DFT results

Crystal	Space group	System	Theory	Remark	Result
reaction RhH(CO)₂* + H* → Rh(CO)₂* + H₂* on the Al/Rh-terminated RhAl(110) surface	-	-	optB88-vdW//rev-vdW-DF2	the same calculation in rev-vdW-DF2 missed its lab check	reaction barrier referenced to the separately adsorbed reactants 1.92 eV
amorphous InGaZnO₄ cooled from the melt at 3 K/ps	-	Ga atom (bonded to 4 O at 1.79 to 1.89 Å), defect-free, melt-quenched sample 3	LAK on r2SCAN geometries	such values missed their lab check; a learned potential made the glass	⁷¹Ga quadrupole coupling C_Q (eQV_zz/h) -21.0 MHz
Ni(111) + 14.4 H/nm² (adsorbed on the bare surface)	-	reaction H(g) → H(surface), simulation cell with a 0.62 nm² cross-section parallel to the surface	rev-vdW-DF2//r2SCAN+rVV10	r2SCAN+rVV10 missed its lab check; its electronic state is in doubt	average reaction energy from zero to this coverage -2.95 eV
H atom loss from gaseous HCN to form CN	-	parent molecule: hydrogen cyanide	ωB97M-V//ωB97X-D3(BJ)	not checked against measurements	0 K bond dissociation energy 5.64 eV
thermally activated ALD of ruthenium on Ru(0001) using Ru(η6-C6H5Et)(η4-1,3-C6H8)/HCOOH cycles	-	doses: 10 Pa for 2 s then 100 Pa for 10 s, with 5 s purges, PhEt: ethylbenzene, chd: 1,3-cyclohexadiene	a mean-field microkinetic model on rev-vdW-DF2 (worse than guessing on published processes)	this model missed its lab check; the model has no sink for the precursor's carbon, so any that stays limits growth; no growth of Ru, with solid C favoured; that may be false, as this functional puts deposition too far uphill	net growth per cycle of ruthenium at a deposition temperature of 200 °C 0.00 atoms/nm²; net growth per cycle of ruthenium at a deposition temperature of 300 °C 0.00 atoms/nm²
clean molybdenum (110) surface	-	Mo(CO)6 adsorbed on a full inhibitor layer of hexanethiol (bound by HexSH → C6H13* + S* + ½ H2; 2.6 per nm²), less one molecule per cell,, A = 1.54 nm², P = 10 Pa	transition-state theory on rev-vdW-DF2//r2SCAN+rVV10	not checked against measurements; the adsorbed molecule has taken so much charge that it has all but reacted; with estimated vibrations	common logarithm of the fraction of sites occupied by the intact molecule at equilibrium at 250 °C, disregarding reactions 0.0
tetragonal (P42/nmc) ZrO2 with Nb on 12.5% of the cation sites and compensating vacancies on 3.12% of the cation sites	-	stress-free, one quasi-random Zr27Nb4O64 cell	r2SCAN+rVV10	this method missed its lab check	total energy relative to the ferroelectric orthorhombic phase (Pca21) 15.4 meV per formula unit
the reaction CH2CNCH2* → CH2CN* + CH2* on Si-terminated IrSi(011) (axes b < a < c)	-	-	optB88-vdW//rev-vdW-DF2	not checked against measurements	reaction energy with each species adsorbed separately -0.33 eV
the gas-phase reaction MoCl5(OH) → MoCl5 + OH	-	-	ωB97M-V//PBE0-D3(BJ)	not checked against measurements	BDE at 298 K 168.6 kJ mol⁻¹; G(products) − G(reactants) at 298 K and 1 bar 124 kJ mol⁻¹; G(products) − G(reactants) at 500 K and 1 bar 93 kJ mol⁻¹; G(products) − G(reactants) at 700 K and 1 bar 63 kJ mol⁻¹
In-Ga-O in the amorphous phase (In:Ga at. ratio 1:1)	-	O atom (bonded to 1 In and 2 Ga; 3.42 Å from the defect) (the lower in shift of 2 such) at interstitial H (charge +1; as a hydroxyl; nearest metals In at 2.6 Å, In at 2.7 Å, In at 2.7 Å, In at 3.0 Å and Ga at 3.0 Å)	DFT-r2SCAN	not checked against measurements; a learned potential made the glass; includes a lasting rearrangement of the glass; without the cell's charged background, about 0.2 eV higher per unit of positive charge; with the core hole its sign may differ	initial-state O 1s binding energy relative to the average for oxygen in the defect-free film 0.03 eV; initial-state ΔBE(O 1s) vs. the same atom without the defect -0.12 eV
an isolated pair of neutral Te atoms	-	lowest electronic state found	scalar-relativistic r2SCAN	-	ε_HOMO(R = 2.4 Å) -5.42 eV
hydrolysis of the Ge-Ge bond in Ge(GeH₃)₃-GeH₃ (a cluster model of germanium) in aqueous solution	-	extra explicit H2O: 3, medium: pure water, mechanism: direct with no adduct	ωB97M-V/C-PCM//B3LYP-D4	this method missed its lab check; in ωB97M-V/SMD it lies below a neighboring minimum, so is no barrier from that side	relative free energy of the second transition structure (H transfer) at 25 °C, with the sum of the isolated reactants set to zero 189.7 kJ mol⁻¹; Gibbs energy ΔG of transition state 3 (hydrogen transfer step) with respect to infinitely separated reactants at 25 °C 177.4 kJ mol⁻¹
substrate-free film of 2 cation layers cut parallel to (0001) from a wurtzite-type GaN crystal (P63mc)	-	bare, faces named by its polarization as cut	r2SCAN on r2SCAN+rVV10 geometries	not checked against measurements; the film left that phase as it relaxed, and what it became depends on the search	surface excess energy per unit area relative to the parent crystal, averaged over both sides 1.373 J m⁻²; E_rel (ref. bulk WZ, P63mc) 752.6 meV per cation; vacuum level difference between the polar faces (positive minus negative) 0.00 eV
clean (110) surface of NiAl	-	surface Al atom (bonded to 6 Ni and 4 Al, and to F of the adsorbate; 0.1 Å above the adsorbate-free surface's top heavy atom; one of 2 alike) beside reacted XeF2 (split into Xe (with no bond to the surface) and 2 × F (on Al)), θ = 1.08 nm⁻²	r2SCAN ΔSCF on r2SCAN+rVV10 geometries	its lab check passed, but had no case like this; its calibration, in a metal, may not carry over; other products may be lower	binding energy Eb of the aluminum 2p3/2 level with respect to the Fermi energy after calibration to one experimental line 72.94 eV
OH-covered m-HfO₂(1̄11) with 2.3 nm⁻² on-top and 2.3 nm⁻² bridge-bonded OH, after one-for-one F-for-OH exchange of 3.1 OH nm⁻²	-	simulation cell with a 1.31 nm² cross-section parallel to the surface	HSE06//r2SCAN+rVV10	-	valence band edge of the top half of the slab, referenced to the vacuum level -8.29 eV; E_CBM − E_vac for the slab's top half -2.26 eV
F interstitial in an amorphous In-Zn mixed oxide (In:Zn = 1:3 by moles of metal)	-	site occupied as fluoride at defect charge -1, Zn cations 2.03, 2.09 and 2.26 Å from F, electron chemical potential at the CBM, ½F₂ reference state	HSE06 (relaxed in HSE06)	a learned potential made the glass; not checked against measurements; one site in one model	ΔEf (charge -1) -3.03 eV
amorphous In-Ga-Zn oxide (In:Ga:Zn = 3:1:1)	-	Zn atom (neighbours O at 1.93, 2.08, 2.12 and 2.12 Å; H at 1.78 Å; nearest metal In at 3.08 Å; 1.78 Å from the defect) at an O vacancy holding two H (charge 0; as two H on metals; the missing O was bonded to 2 In and 2 Zn; nearest metals Zn at 1.9 Å, In at 2.2 Å, Zn at 2.5 Å, In at 2.5 Å and Zn at 3.0 Å)	LAK on r2SCAN geometries	such values missed their lab check; a learned potential made the glass; the sign means little, as η is near 1	⁶⁷Zn NMR quadrupolar coupling parameter C_Q 21.6 MHz; ηQ 1
Ta4N3	I4/mmm	Mo migration by the vacancy mechanism, an ordered alloy, on Ta's site, paired with a vacancy of Ta	DFT-r2SCAN	this method missed its lab check	diffusion activation energy at constant vacancy concentration 4.60 eV
a free-standing (101) film of 6 cation layers cut from tetragonal (P42/nmc) Hf0.5Zr0.5O2	-	indexed on a 3.6 × 3.6 × 5.2 Å cell, Hf and Zr in alternate planes, 1×2 cell, bare	r2SCAN+rVV10	not checked against measurements; the k-mesh can miss a band edge	ionisation energy on the higher-vacuum-level side 7.29 eV; ionisation energy on the lower-vacuum-level side 7.26 eV; electron affinity (E_vac − EC), higher-E_vac face 2.72 eV; electron affinity (EA) on the lower-vacuum-level side 2.68 eV; theoretical band gap Eg (counting any surface states) 4.57 eV
Si–O bond cleavage in Si(OH)₃-OSi(OH)₃ (a cluster model of SiO₂) by H₂SO₄ in aqueous solution	-	3 additional explicit water molecules, 1 M preassociated etchant, alternative associative pathway, not the lowest path found	ωB97M-V/SMD//B3LYP-D4	this method missed its lab check	largest free energy barrier at 25 °C measured from the reactants or any preceding minimum 73.8 kJ mol⁻¹
β-Si₃N₄(0001) surface with 6.0 NH₂ and 6.0 NH groups per nm²	-	C atom (in C7H9Ru; bonded to 3 H and C) of the adsorbed product of the step N-H* + Ru(EtCp)2 → N-Ru(EtCp)* + EtCpH, θ = 0.67 nm⁻²	r2SCAN ΔSCF on r2SCAN+rVV10 geometries	its lab check passed, but had no case like this; the product may have lower forms	C 1s core-electron binding energy (CEBE) from the adsorbate-free substrate's vacuum level on a scale anchored to one measured line 289.04 eV
gas-phase dissociation Hf(NMe2)3(NEtMe)⁻ → Hf(NMe2)3⁻ + NEtMe	-	-	ωB97M-V//ωB97X-D3(BJ)	not checked against measurements; the ion is at best metastable	0 K dissociation energy 3.33 eV
F-43m GaAs with [Zn_Ga] = 1.4×10²¹ cm⁻³ (6.25% of Ga sites)	-	periodic dopants in the neutral charge state, lattice vectors of the r2SCAN-relaxed undoped host, spin-orbit effects omitted	TASK on r2SCAN geometries	the same calculation in HSE06 missed its lab check	absorption-edge blueshift of the pristine host in the rigid-band approximation (RBA) at equivalent hole doping 0.637 eV; rigid-band m*_opt of the dopant-free host at matched hole concentration 0.425 m₀; bare plasma frequency ωp of the pristine host under rigid-band p-type doping to the same carrier density 2.11 eV
amorphous indium gallium zinc oxide with an atomic ratio of In:Ga:Zn = 2:2:1	-	Ga atom (bonded to 4 O at 1.81 to 1.87 Å) (the higher in coupling of 2 such), defect-free, melt-quenched sample 3	HSE06 on r2SCAN geometries	such values missed their lab check; a learned potential made the glass	⁷¹Ga quadrupole coupling C_Q (eQV_zz/h) -14.3 MHz